First-principles data

Crystal	Symmetry	Case	Method	Result
Li2MnV3O8	P63mc	+1.5% shear strain between [1-100] and [0001]	SCAN	highest spin moment of any atom 4.171 μ_B
titanium molybdenum silicide Ti₃MoSi₄	Pmmm	-1.5% (010) biaxial strain	DFT (PBEsol)	mean atomic volume 14.0 Å³/atom